Computed values

We ran rev-vdW-DF2 on r2SCAN+rVV10 geometries on the reaction Si-C + H2O → Si-OH + H-C of one molecule with one Si-C bond in amorphous silicon oxycarbide with 9% C and no H (modelled as Si42C10O64) (at one 1.98 Å bond picked for a low product, with the attacked Si bonded to 3 O and 1 C, and the leaving C to 4 Si at angles of 108°, 108° and 120° to the bond) (remark: barely checked against measurements; the glass is a bond-switching model; probably about 0.2 eV too low, to judge by coupled cluster on molecules; the highest of 3 saddles; a higher saddle may lie on the way) and found that its energy of the transition state with respect to the separated reactants (free molecule and glass) is 0.80 eV.
When gaseous Al(C2H5)2(CH3) (10 Pa in N$_{2}$ diluent (100 Pa)) is calculated with unimolecular rate theory on ωB97M(2)//PBE0-D3(BJ) (remark: the same calculation in ωB97M-V missed its lab check on main-group rates), the log10 of the total unimolecular decomposition rate constant in s⁻¹ at 100 °C, one-step channels is -6.5, the log10 of the total unimolecular decomposition rate constant in s⁻¹ at 200 °C, one-step channels is -2.5, the log10 of the total unimolecular decomposition rate constant in s⁻¹ at 300 °C, one-step channels is 0.2, the log10 of the total unimolecular decomposition rate constant in s⁻¹ at 400 °C, one-step channels is 2.1 and the temperature at which the total single-step unimolecular decomposition rate constant reaches 0.01 s⁻¹ is 215 °C.
When the gas-phase abstraction reaction of CoCl$_{2}$ with CH$_{3}$ to give CoCl and CH$_{3}$Cl is calculated with transition-state theory with Eckart tunneling on ωB97M-V//ωB97X-D3(BJ) (remark: not checked against measurements; part of the path wasn't followed, so the barrier may be higher), the log₁₀[k$_{∞}$(100 °C)/(cm³ molec⁻¹ s⁻¹)] is -14.9, the log₁₀[k$_{∞}$(200 °C)/(cm³ molec⁻¹ s⁻¹)] is -14.3, the log₁₀[k$_{∞}$(300 °C)/(cm³ molec⁻¹ s⁻¹)] is -14.0 and the log₁₀[k$_{∞}$(400 °C)/(cm³ molec⁻¹ s⁻¹)] is -13.8.
We ran rev-vdW-DF2 on r2SCAN+rVV10 geometries on one Rh atom on free-standing monolayer 1T-PtSe2 with two Se vacancies, one in each face and as close as they can be (remark: not checked against measurements; leaving the opening costs more) and found that its energy barrier for passing through the monolayer from the landing site is 1.30 eV.
When a Hf atom (in C6H18HfN3; bonded to 3 N, and to 2 N of the surface) of the adsorbed product of the step Hf(NMe2)4 → Hf(NMe2)3* + NMe2* on clean GaN(10$\bar{1}$0) (adsorbate coverage of 1.01 per nm²) is calculated with PBEsol ΔSCF on r2SCAN+rVV10 geometries (remark: not checked against measurements; the product may have lower forms; less sure for a transition metal in a compound), the ΔBE(Hf 4f7/2) vs. Hf bound to 4 N in Hf(NMe2)4(g) is 1.06 eV.
We ran rev-vdW-DF2 on CHCCHCHCO(ads) on Mo(110) and found that its minimum adsorbate–surface C–Mo distance is 2.11 angstrom, its minimum adsorbate–surface O–Mo distance is 2.11 angstrom, its largest C-H bond length inside the adsorbate is 1.10 angstrom, its longest carbon-carbon bond length in the adsorbate is 1.45 angstrom and its r(C–O) within the adsorbate is 1.41 angstrom.
We ran r2SCAN on r2SCAN+rVV10 geometries on a Cl atom (bonded to Zr; one of 4 alike) of intact adsorbed ZrCl4 on amorphous Si$_{3}$N$_{4}$ (NH$_{2}$: 4.3 nm⁻², NH: 4.3 nm⁻²) (adsorbate coverage of 0.86 per nm²) (remark: one small patch, and a learned potential made the glass; the surface is metastable, as it has a lower form) and found that its net Bader charge of the chlorine atom in the ground state is -0.67 e, its Bader charge of Cl with the core hole (hole charge included) is 0.03 e, its adsorbate Bader electron gain in the core-hole state (overstates charge transfer) is 0.16 and its initial-state ΔBE(Cl 2p3/2) range across like atoms (max − min) is 0.23 eV.
When the Ni_n cluster (n = 5) adsorbed on a 1T-phase HfS$_{2}$ monolayer (most favorable adsorption geometry found, cluster unreacted with the surface) is calculated with r2SCAN+rVV10 (remark: this method missed its lab check; rests on an intact structure that is metastable against reacting with the surface), the binding energy per atom relative to isolated adatoms (positive = bound) is -0.37 eV, the detachment energy of one atom to an isolated adatom is -0.42 eV, the E/atom above the bulk metal is 1.00 eV, the E$_{bind}$ per atom, free-atom reference (positive = stable) is 3.85 eV and the energy to split into supported clusters of 3 and 2 atoms is -0.07 eV.
When a Zn atom (bonded to 5 O; 2.67 Å from the defect) at interstitial H (charge -1; as H on metal; nearest metals Zn at 1.7 Å, Zn at 1.7 Å, Zn at 2.5 Å, Zn at 2.7 Å and Zn at 2.8 Å) in a-In-Zn-O (cation ratio In:Zn = 1:3) is calculated with r2SCAN (remark: not checked against measurements; a learned potential made the glass; usually not the lowest form at this charge; without the cell's charged background, about 0.2 eV higher per unit of positive charge; with the core hole its sign may differ), the initial-state chemical shift of the Zn 1s binding energy from its mean in the defect-free film is -0.16 eV and the initial-state contribution to the Zn 1s binding energy shift, referenced to the same atom with no defect present is 0.02 eV.
When a freestanding (111)-oriented film of cubic HfO$_{2}$ (P$\bar{4}$3m, 5 cation layers thick) (at -6% biaxial strain, bare, held to its symmetry) is calculated with PBEsol on r2SCAN+rVV10 geometries (remark: not checked against measurements; keeps its phase only while its symmetry is held), the vacuum level step across the film (positive-polarization side minus negative-polarization side) is -0.31 eV.
When Fe on Si's site in 4H-SiC in P63mc (4H polytype, charge +1, spin 3/2, on the hexagonal site of Si, about C3v symmetry, nucleus: C with 4 Si at 1.88 to 1.89 Å, 4.74 Å from the atom with the most spin, mean of 3 alike) is calculated with DD-PBE0 on HSE06 geometries (remark: the ground state is unsure), the isotropic HFCC for ¹³C is 2.28 MHz, the ¹³C anisotropic hyperfine parameter b (A∥ = a + 2b) is 0.63 MHz and the N↑ − N↓ in the atom's Voronoi cell is 0.013 electrons.
When a near-interface Si dangling-bond defect in Al$_{2}$O$_{3}$/Si(001) (three Si neighbors) after substitution of N for the undercoordinated atom (interface 1 (Al$_{2}$O$_{3}$ on the upper Si(001) face), 0.9 Å into the Si) is calculated with r2SCAN (remark: one site in one model; shallow levels aren't counted), the stable charge state throughout the Si band gap is 0.00 e.
When near-interface V_O, SiO$_{2}$ on Si-strained Si$_{0.75}$Ge$_{0.25}$(110) (2-coordinated site (all Si) in amorphous SiO$_{2}$, 5.5 Å away from interface 2) is calculated with HSE06 (remark: one site in one model; one charge is only metastable; this method missed its lab check; includes rebonding), the mass-weighted displacement ΔQ between charge states +1 and 0 is 13.7 amu^½ Å.
We ran ωB97X-D3(BJ) on gaseous GaMeEt (name: ethyl(methyl)gallium) and found that its min. Ga-C distance (centre to ligand) is 1.996 angstrom, its longest center-to-ligand Ga–C distance is 2.002 angstrom and its θ(C–Ga–C) is 118 °.
When the gas-phase dissociative electron attachment e⁻ + MoCl(PMe3)2 → Mo(PMe3)2 + Cl⁻ is calculated with ωB97M-V//ωB97X-D3(BJ) (remark: not checked against measurements), the thermochemical onset at 0 K is 1.30 eV.
When AlN in P63mc (wurtzite structure, in shear on (10-10) along [-12-10], other stresses relaxed) is calculated with r2SCAN, the strain energy at 1.4% shear strain is 0.9 meV atom⁻¹, the strain energy at 3.5% shear strain is 5.4 meV atom⁻¹, the strain energy at 7% shear strain is 21.2 meV atom⁻¹, the strain energy at 10.5% shear strain is 46.6 meV atom⁻¹, the strain energy at 14% shear strain is 80.1 meV atom⁻¹ and the strain energy at 17.5% shear strain is 120.0 meV atom⁻¹.
When cleavage of hydrogen from surface-bound CH$_{2}$C(CH$_{2}$)C(CH$_{2}$)CH$_{2}$, with CH$_{2}$C(CH)C(CH$_{2}$)CH$_{2}$ and H both staying adsorbed, on RuAl(100) terminated by aluminum is calculated with harmonic transition-state theory on rev-vdW-DF2 (remark: this method missed its lab check on barriers), the base-10 logarithm of the forward reaction rate constant in s⁻¹ at 200 °C is -5.1, the base-10 logarithm of the forward reaction rate constant in s⁻¹ at 300 °C is -1.9, the base-10 logarithm of the forward reaction rate constant in s⁻¹ at 400 °C is 0.3 and the log10 of the reverse reaction rate per site in s⁻¹ at unit coverages and 300 °C is 8.7.
We ran PBEsol ΔSCF on r2SCAN geometries on the B–B complex (B$_{C}$–B$_{C}$) in diamond (C) (charge 0, atom: C with 4 C at 1.54 to 1.57 Å, 2.4 Å from the defect) (remark: such values missed their lab check) and found that its C 1s core-level shift relative to the perfect crystal is 0.07 eV.
When wurtzite-structure AlN with an overall cation-site Sc fraction of 16.7% and the dopants filling adjacent cation layers along c in turn (fully relaxed Al$_{40}$Sc$_{8}$N$_{48}$ supercell) is calculated with PBEsol (remark: the same calculation in r2SCAN+rVV10 missed its lab check), the k$_{t}$^2 is 8.8 %.
When a Zn atom (bonded to 4 O; 3.24 Å from the defect) at interstitial H (charge -1; as a hydroxyl; nearest metals Zn at 2.4 Å, Zn at 2.5 Å, Ga at 2.5 Å, Zn at 2.9 Å and Zn at 3.1 Å) in amorphous InGaZnO$_{4}$ generated with a cooling rate of 270 K/ps is calculated with HSE06 on r2SCAN geometries (remark: such values missed their lab check; a learned potential made the glass; metals trap two of the electrons, and in HSE06 such forms are almost never as stable as charge +1), the zinc-67 quadrupolar coupling C_Q is 18.2 MHz.
We ran r2SCAN on interstitial N at the coincidence interface of Al3Sc(111) with Ru(0001) (one solute atom per 0.87 nm², matched at 3:13 surface cells, rotated by 16.1°, Ru strained by 2.7% and 2.7%) (remark: not checked against measurements; an idealized interface, with no sites tried inside the Ru) and found that its E$_{seg}$ at the most stable site, relative to a bulk Al$_{3}$Sc interstitial site (negative = bound) is -0.69 eV.
When the isolated neutral I–Hf diatomic system (classical trajectories on the repulsive branch of the lowest potential curve found, at the stated c.m. energy) is calculated with scalar-relativistic CCSD(T) (remark: not checked against measurements; less sure, as one determinant describes the pair poorly), the diffusion cross-section Q⁽¹⁾ at E = 100 eV is 5.89 Å², the diffusion cross-section Q⁽¹⁾ at E = 300 eV is 3.72 Å² and the diffusion cross-section Q⁽¹⁾ at E = 1000 eV is 2.09 Å².
We ran RPBE ΔSCF on r2SCAN+rVV10 geometries on a surface Co atom (bonded to H and 9 Co; level with the adsorbate-free surface's top heavy atom; one of 3 alike) beside reacted EtSH (split into C2H5S (on Co) and H (on Co)) on adsorbate-free Co(0001) (adsorbate coverage of 1.19 per nm²) (remark: its lab check passed, but had no case like this; its calibration, in a metal, may not carry over; other products may be lower; about the mean of a spin-split line) and found that its Co 2p3/2 BE (vs. E$_{F}$, one-point calibration to experiment) is 778.14 eV.
We ran r2SCAN+rVV10 on a single Ru adatom on the W(110) surface alloy with 25 at.% Sn in the outermost layer (remark: the added element's arrangement is assumed) and found that its energy change on swapping places with a surface atom is -1.175 eV.
We ran B2GP-PLYP-D3(BJ)//ωB97X-D3(BJ) on the gas-phase dissociative electron attachment e⁻ + TeMe(NHMe) → TeMe + NHMe⁻ (remark: not checked against measurements) and found that its thermochemical onset at 0 K is 1.56 eV.
We ran r2SCAN on rock salt Al0.67Sc0.33N with Mg on 8.33% of the cation sites and Hf on 8.33% of the cation sites (stress-free, one quasi-random Al24Sc16Hf4Mg4N48 cell) (remark: not checked against measurements) and found that its a-axis lattice constant is 4.291 angstrom.
We ran RPBE on a twofold-coordinated O with a dangling bond (bonded to two Hf) near the a-HfO$_{2}$/monolayer-WS$_{2}$ interface (1.1 Å into the amorphous HfO2 from interface 2, total charge 0, reaction: O-H + H′2 → O-H′ + HH′) (remark: one path at one site in one model; not checked against measurements) and found that its forward barrier height is 2.63 eV, its activation energy for the reverse reaction, E$_{a}$,r is 2.63 eV and its energy of the final state relative to the initial state is 0.00 eV.
We ran r2SCAN ΔSCF on an O atom (neighbours Ga at 1.83 Å (which has 4 O), Ga at 1.83 Å (4 O), Zn at 2.05 Å (5 O)) in a-Ga-Zn-O (cation ratio Ga:Zn = 1:1) (defect-free, melt-quenched sample 1) (remark: not checked against measurements; a learned potential made the glass) and found that its O 1s core-level binding energy shift relative to the O average in the defect-free film is 0.09 eV.
When Rh(CH3C(O)CHC(CH2)O)(C2H4)2 adsorbed on Rh(111) precovered with 23.5 B per nm² (1.57 nm² cell) is calculated with r2SCAN+rVV10//rev-vdW-DF2 (remark: the same calculation in rev-vdW-DF2 missed its lab check on clean surfaces; the surface itself rearranges; the layer rearranges into a lower form than its reference; the search may have missed a lower arrangement of the layer; the slab's lower magnetic state isn't used), the formation energy taking Rh(s), CH$_{4}$(g), H$_{2}$O(g) and H$_{2}$(g) as the reference states is 7.42 eV.
We ran r2SCAN on an In atom (with a share of the trapped electrons; neighbours O at 2.11, 2.12 and 2.13 Å; nearest metal Ga at 2.59 Å; 3.33 Å from the defect) at interstitial H (charge -1; as a hydroxyl; nearest metals Ga at 2.5 Å, In at 2.6 Å, In at 2.9 Å, Ga at 3.0 Å and In at 3.1 Å) in a-In-Ga-O (cation ratio In:Ga = 3:1) (remark: such values missed their lab check, which had only other elements; a learned potential made the glass; metals trap two of the electrons, and in HSE06 such forms are almost never as stable as charge +1) and found that its C_Q (e²qQ/h) of ¹¹⁵In is -397 MHz and its electric-field-gradient (EFG) asymmetry η is 0.14.
When the aqueous half-reaction [VO2(OH)2]⁻ + H2O + H⁺ + e⁻ ⇌ [VO(OH)3(H2O)]⁻ is calculated with PBE0-D3(BJ)/SMD//B3LYP-D4 with 12 explicit outer waters (remark: the method's mean absolute error on like measurements is 0.19 V), the E° vs SHE is 0.40 V.
We ran optB88-vdW//rev-vdW-DF2 on the surface reaction CO$_{2}$(a) → CO(a) + O(a) on the Si termination of tetragonal MoSi$_{2}$(112) in the presence of 7.3 preadsorbed O atoms per nm² (1.24 nm² of surface per periodic cell) (remark: the same calculation in rev-vdW-DF2 missed its lab check on clean surfaces' barriers; the layer has a lower arrangement that the search missed; the surface itself rearranges; counts from the reactant's rearranged layer; the top may be too high, as its layer is in a higher form than the reactant's; may include a further rebuilding of the surface; any barrier to entering the layer is left out; only an estimate, as no saddle converged) and found that its transition-state energy relative to the gas-phase reactant is -0.93 eV.